* CH₃CH_ads → CH₃C_ads + H_ads on silicon-terminated NbSi₂(101̄2): RPBE//rev-vdW-DF2 (remark: not checked against measurements) reaction energy (each species adsorbed separately) -0.12 eV
* normal-density SiO₂ continuous random network generated by bond switching, reaction Si-O + H2O → Si-OH + H-O of one molecule with one Si-O bond, mean value for 3 representative bonds: rev-vdW-DF2 on r²SCAN+rVV10 geometries (remark: the same calculation in r2SCAN+rVV10 missed its lab check on reaction energies; the glass is a bond-switching model; at some sites the attacked bond doesn't fully break) reaction energy (from the free gas and the empty glass, negative if favourable) 0.45 eV
* bond scission of adsorbed Al(CH₃)₃F that gives Al(CH₃)₂F* and CH₃* on the Al-terminated (110) surface of Al₃Ta: r²SCAN+rVV10//rev-vdW-DF2 (remark: this method puts whole depositions too far uphill) reaction energy (each species adsorbed separately) -0.62 eV
* the reaction Ni(CH2CHCH)(Cp)* → Ni(Cp)* + CH2CHCH* on Al/Ni-terminated NiAl(110): optB88-vdW//rev-vdW-DF2 (remark: this method puts whole depositions too far uphill) reaction energy (each species adsorbed separately) -0.33 eV
* elementary step SiH₃Cl* → SiH₂Cl* + H* on the Si termination of tetragonal MoSi₂(112) at 14.5 nm⁻² F precoverage, cell cross-section 1.24 nm^2: rev-vdW-DF2 (remark: not checked against measurements; the surface itself rearranges; the layer rearranges into a higher form than its reference, and a lower one may exist; the layer has a lower arrangement that the search missed; may include a further rebuilding of the surface) reaction energy (each species adsorbed separately) 0.01 eV
* scission of SiClCH₂CHCH₂* into SiCH₂CHCH₂* and Cl* on the (100) face of the δ phase of Ni₂Si terminated by Ni (axes b < a < c): rev-vdW-DF2 (remark: not checked against measurements) reaction energy (each species adsorbed separately) -0.19 eV
* H-transfer step from adsorbed CH₂NH₂ to the Mo(111) surface, CH₂NH₂* → CH₂NH* + H*: RPBE//rev-vdW-DF2 (remark: not checked against measurements) reaction energy (each species adsorbed separately) -0.53 eV
* reaction H2* → 2 H* on Ru(0001) precovered with 1.3 cymene per nm², 1.59 nm² cell, cymene: p-cymene: RPBE//rev-vdW-DF2 (remark: not checked against measurements; an adsorbed state may be short-lived) reaction energy (each species adsorbed separately) -0.78 eV
* H-transfer step from adsorbed CH₂OH to the W(110) surface, CH₂OH* → CHOH* + H*: r²SCAN+rVV10//rev-vdW-DF2 (remark: not checked against measurements) reaction energy (each species adsorbed separately) -0.42 eV
* H-terminated Ge(001)-(2×1) except at the reaction site, reaction Cl* + H* → HCl(g) (recombinative desorption) at the two atoms of one dimer (Ge-Cl and Si-H), periodic surface cell, 2.56 nm²: RPBE//r²SCAN+rVV10 (remark: not checked against measurements) reaction energy (to the separated products) 1.82 eV, reaction energy (to the adsorbed products, before desorption) 1.99 eV, desorption energy of the gaseous product -0.17 eV
* reaction SiCH3* + H* → CH4* + Si* on Si-terminated ZrSi2(021) (axes c < a < b): optB88-vdW//rev-vdW-DF2 (remark: not checked against measurements) reaction energy (each species adsorbed separately) 0.49 eV
* organosilicate glass (SiCOH) with two methyl groups to three Si (modelled as Si27C18O45H54), reaction Si-CH3 + H2 → Si-H + CH4 of one molecule with one Si-CH3 bond, lowest found in a search over such bonds: rev-vdW-DF2 on r²SCAN+rVV10 geometries (remark: the same calculation in r2SCAN+rVV10 missed its lab check on reaction energies; the glass is a bond-switching model) reaction energy (from the free gas and the empty glass, with the by-product removed to the gas, negative if favourable) -0.18 eV
* hydrogenated amorphous silicon carbonitride (a-SiCN:H, 39 at.% H, Si₃₆N₂₂C₂₈H₅₄ cell), reaction Si-C + CH3OH → Si-OCH3 + H-C of one molecule with one Si-C bond, single typical site: bond length 1.87 Å, Si under attack with 1 N and 3 C neighbors, departing C with 2 H and 2 Si neighbors and angles to the bond of 105°, 113° and 117°: r²SCAN on r²SCAN+rVV10 geometries (remark: the same calculation in r2SCAN+rVV10 missed its lab check on reaction energies; the glass is a bond-switching model) reaction energy (from the free gas and the empty glass, negative if favourable) 0.56 eV
* a-Al₂O₃ (7.2 OH/nm²), reaction [C5H9O2]* + MoO2Cl2 → Cl* + [C5H9O2]MoO2Cl* at a full inhibitor layer of pivalic acid (bound by tBuCOOH + OH* → C5H9O2* + H2O; 3.6 per nm²), simulation cell cross-section 1.11 nm²: rev-vdW-DF2//r²SCAN+rVV10 (remark: not checked against measurements; one patch of a glass that a learned potential made; the slab has a lower form) reaction energy (from the separated reactants to the adsorbed products) 0.90 eV
* formation of CH₂* and adsorbed atomic carbon from CH₂C* on Ru/Si-terminated RuSi(110) (structure type CsCl): r²SCAN+rVV10//rev-vdW-DF2 (remark: not checked against measurements) reaction energy (each species adsorbed separately) 1.18 eV
* CH₃_ads → CH₂_ads + H_ads on aluminum-terminated Al₃Ti(110): r²SCAN+rVV10//rev-vdW-DF2 (remark: not checked against measurements) reaction energy (each species adsorbed separately) 0.12 eV
* H-loss step CH₃C* → CH₂C* + H* on the ScSi(010) slab (Sc/Si-terminated, bulk cell edges c < a < b): optB88-vdW//rev-vdW-DF2 (remark: not checked against measurements) reaction energy (each species adsorbed separately) 0.03 eV
* Si₂₈B₂₄N₅₄C₈H₁₀ model of amorphous SiBCN with 8 at.% hydrogen, reaction Si-N + H2O → Si-OH + H-N of one molecule with one Si-N bond, at one 1.72 Å bond taken as typical, where the attacked silicon bonds to 3 N and 1 C and the departing nitrogen to 1 B and 2 Si, making angles of 108° and 117° with the bond: rev-vdW-DF2 on r²SCAN+rVV10 geometries (remark: the same calculation in r2SCAN+rVV10 missed its lab check on reaction energies; the glass is a bond-switching model; other bonds change too; this glass's gap and easiest reactions may be those of defects; the attacked bond doesn't fully break) reaction energy (from the free gas and the empty glass, negative if favourable) 0.63 eV
* CH₃CH(CH₃)NCHC_ads → CH₃C(CH₃)NCHC_ads + H_ads on silicon-terminated NiSi₂(111): r²SCAN+rVV10//rev-vdW-DF2 (remark: not checked against measurements) reaction energy (each species adsorbed separately) 0.79 eV
* AlN(0001) with 3/4 ML NH₂ and 1/4 ML NH₃ on the top-layer Al atoms, reaction N-H* + Ru(PhEt)(Et-chd) → N-Ru(Et-chd)(PhEt·H)* (Ru(PhEt)(Et-chd) = (1-ethyl-1,4-cyclohexadiene)(ethylbenzene)ruthenium), simulation cell cross-section 1.00 nm²: rev-vdW-DF2//r²SCAN+rVV10 (remark: not checked against measurements; includes a surface proton's move; the polar slab has an unscreened field) reaction energy (from the separated reactants to the adsorbed products) 1.13 eV
* reaction Rh(Cp)* → Rh(cyclo[CCHCHCHCH])* + H* on Rh(111): RPBE//rev-vdW-DF2 (remark: this method puts whole depositions too far uphill) reaction energy (each species adsorbed separately) 0.65 eV
* the reaction CH3C* → CH3* + C* on Pt(111): optB88-vdW//rev-vdW-DF2 (remark: not checked against measurements) reaction energy (each species adsorbed separately) 0.91 eV
* the reaction CH2NH* → CHNH* + H* on Al/Co-terminated CoAl(110): RPBE//rev-vdW-DF2 (remark: not checked against measurements) reaction energy (each species adsorbed separately) -0.49 eV
* amorphous HfO₂ with 6.7 × 10¹⁴ F atoms/cm², reaction F* + SiMe3(NMe2) → NMe2* + SiMe3F (SiMe3(NMe2) = (dimethylamino)trimethylsilane), simulation cell cross-section 1.19 nm²: optB88-vdW//r²SCAN+rVV10 (remark: not checked against measurements; one patch of a glass that a learned potential made; the slab has a lower form) reaction energy (from the separated reactants to the adsorbed products) -0.56 eV, reaction energy (from the separated reactants to the separated products) -0.03 eV, desorption energy of the gaseous product 0.53 eV
* SiI₂N(C(CH₃)(NCH₃))(CH₃)* → Me-amd* + SiI₂* on Si-terminated RhSi(011) (MnP-type, b < a < c), Me-amd: N,N'-dimethylacetamidinate: r²SCAN+rVV10//rev-vdW-DF2 (remark: not checked against measurements) reaction energy (each species adsorbed separately) -0.25 eV
* surface reaction CH₂CNCH₂_ads → CH₂N_ads + CH₂C_ads at the Al-terminated (001) surface of θ-CuAl₂: r²SCAN+rVV10//rev-vdW-DF2 (remark: not checked against measurements; the surface itself rearranges) reaction energy (each species adsorbed separately) -0.02 eV
* clean C54-TiSi₂(001), reaction MoCl5 → MoCl4* + Cl* at a full inhibitor layer of aniline (bound by aniline → C6H6N* + H*; 4.5 per nm²), less one molecule per cell,, simulation cell cross-section 1.57 nm²: r²SCAN+rVV10 (remark: not checked against measurements; the inhibitors move aside, over an unknown barrier; the slab has a lower form) reaction energy (from the separated reactants to the adsorbed products) -2.57 eV
* CH₃C(CH₂)O* → CH₃C(CH)O* + H* on N/Ti-terminated TiN(100): r²SCAN+rVV10//rev-vdW-DF2 (remark: not checked against measurements) reaction energy (each species adsorbed separately) 0.91 eV
* the reaction Ta(N(CH3)2)3(NH2)* + H* → Ta(N(CH3)2)2(NH2)* + HN(CH3)2* on N-terminated ε-TaN(10-11): rev-vdW-DF2 (remark: this method puts whole depositions too far uphill) reaction energy (each species adsorbed separately) 0.38 eV
* N-transfer step from adsorbed NHN to the Ni(111) surface, NHN* → NH* + N*: optB88-vdW//rev-vdW-DF2 (remark: not checked against measurements) reaction energy (each species adsorbed separately) -1.36 eV
* surface reaction IrF₆(ads) + B(ads) → IrF₅(ads) + BF(ads) on Ir(111): rev-vdW-DF2 (remark: this method puts whole depositions too far uphill) reaction energy (each species adsorbed separately) -2.87 eV
* a-HfSiO₄, reaction Si-O + H2O → Si-OH + H-O of one molecule with one Si-O bond, attack at the Si of one SiO4 unit, 1.62 Å bond taken as typical, leaving O shared by 2 Si with a bridging angle of 133°: r²SCAN on r²SCAN+rVV10 geometries (remark: the same calculation in r2SCAN+rVV10 missed its lab check on reaction energies; a learned potential made the glass; other bonds change too; the search is unsure in glasses with a metal) reaction energy (from the free gas and the empty glass, negative if favourable) 0.49 eV